First-principles data

crystal  space group  method  result
NiAs-type nickel polonide  -  r2SCAN  superconducting gap parameter Δ 0.061 meV; London magnetic penetration depth 38 nm; coherence length in the superconducting state 1600 nm; Sommerfeld constant γ including the electron-phonon factor (1 + λ) 4.4 mJ/(K² mol of formula units); N(EF) for both spins 0.65 per eV per atom; ωp 6.3 eV
Ga₂N₃Ti₅  R-3m  r2SCAN  superconducting gap parameter Δ 0.59 meV; relative width of the superconducting gap distribution 110 %; London magnetic penetration depth 83 nm; coherence length in the superconducting state 63 nm; Sommerfeld constant γ including the electron-phonon factor (1 + λ) 20 mJ/(K² mol of formula units); N(EF) for both spins 0.54 per eV per atom
YSc6S8  Fm-3m  r2SCAN  superconducting gap parameter Δ 0.10 meV; London magnetic penetration depth 53 nm; coherence length in the superconducting state 870 nm; Sommerfeld constant γ including the electron-phonon factor (1 + λ) 19 mJ/(K² mol of formula units); N(EF) for both spins 0.37 per eV per atom; ωp 4.4 eV
Al₅Si  Cmmm  r2SCAN  superconducting gap parameter Δ 0.66 meV; relative width of the superconducting gap distribution 47 %; London magnetic penetration depth 23 nm; coherence length in the superconducting state 270 nm; Sommerfeld constant γ including the electron-phonon factor (1 + λ) 8.7 mJ/(K² mol of formula units); N(EF) for both spins 0.38 per eV per atom